Simulation summary

## ilmenite-type MgMnO3
r2SCAN+U, Reuss's bound at 300 K results
B_Reuss at 300 K at the r2SCAN+U level: 171.7 GPa

## triclinic gadolinium copper oxide (Gd3CuO6) (space group No. 2)
r2SCAN+U, Reuss's bound at 300 K results
B_Reuss at 300 K at the r2SCAN+U level: 132.5 GPa